unsupported 8-cation-layer (101) slab cleaved from ferroelectric o-ZrO2 (Pca21), polar axis c, with 3 × (O replaced by NH) on each face per 37 Å² cell, faces named by its polarization as cut by r²SCAN+rVV10 (remark: not checked against measurements; the film left that phase as it relaxed, and what it became depends on the search) => interlayer spacing between cation layers 1 and 2 (numbered from the positively polarized surface) 1.528 Å, interlayer spacing between cation layers 2 and 3 (numbered from the positively polarized surface) 2.011 Å, interlayer spacing between cation layers 3 and 4 (numbered from the positively polarized surface) 1.667 Å, interlayer spacing between cation layers 4 and 5 (numbered from the positively polarized surface) 2.012 Å, interlayer spacing between cation layers 5 and 6 (numbered from the positively polarized surface) 1.667 Å, interlayer spacing between cation layers 6 and 7 (numbered from the positively polarized surface) 2.012 Å
freestanding (111)-oriented monoclinic HfO2 (P21/c) thin film with a thickness of 5 cation layers, with 4 × (O replaced by 2 F) on each face per 49 Å² cell by r²SCAN+rVV10 (remark: not checked against measurements) => distance between cation planes 1 and 2, counting inward from the surface (average of top and bottom faces) 2.891 Å, distance between cation planes 2 and 3, counting inward from the surface (average of top and bottom faces) 2.812 Å
a free-standing (100) film of 8 cation layers cut from tetragonal (P42/nmc) Hf0.5Zr0.5O2, indexed on a 3.6 × 3.6 × 5.2 Å cell, Hf and Zr in alternate planes, 1×2 cell, bare by r²SCAN+rVV10 (remark: not checked against measurements; the film left that phase as it relaxed, and what it became depends on the search) => distance between cation planes 1 and 2, counting inward from the surface (average of top and bottom faces) 1.166 Å, distance between cation planes 2 and 3, counting inward from the surface (average of top and bottom faces) 2.471 Å, distance between cation planes 3 and 4, counting inward from the surface (average of top and bottom faces) 1.320 Å, distance between cation planes 4 and 5, counting inward from the surface (average of top and bottom faces) 2.360 Å